{"formula": "tetragonal lanthanum rhenium oxide (La₂ReO₅)", "sg": "I4/m, tetragonal", "xc": "r2SCAN", "band gap pressure coefficient [meV/GPa]": -2.1, "theoretical volume deformation potential of the band gap aV [eV]": 0.30, "theoretical volume deformation potential of the minimum direct band gap [eV]": 0.22, "incompressibility K [GPa]": 145}
{"formula": "hexagonal chromium sulfide (Cr₃S₄)", "sg": "P6₃/m, hexagonal", "xc": "r2SCAN", "Cr 3d orbital occupancy per atom": 4.8, "centre of gravity of the occupied Cr 3d states with respect to the Fermi energy [eV]": -3.11, "S 3p orbital occupancy per atom": 4.7, "centre of gravity of the occupied S 3p states with respect to the Fermi energy [eV]": -4.42}
{"formula": "tetragonal Fe-Co compound Fe₄Co", "sg": "I4/mmm, tetragonal", "xc": "r2SCAN", "saturation magnetisation μ_0M_s [T]": 2.51, "DOS spin polarization at EF [%]": -39}
{"formula": "tetragonal barium strontium scandium oxide (Ba₂SrSc₂O₆)", "sg": "I4/mmm, tetragonal", "xc": "r2SCAN + spin-orbit coupling", "valence-band spin splitting Δv [meV]": 0.00, "valence-band spin-splitting coefficient α [eV Å]": 0.00, "spin-orbit-induced spin splitting in the conduction band [meV]": 0.00, "SOC-induced spin-splitting parameter α (conduction band) [eV Å]": 0.00}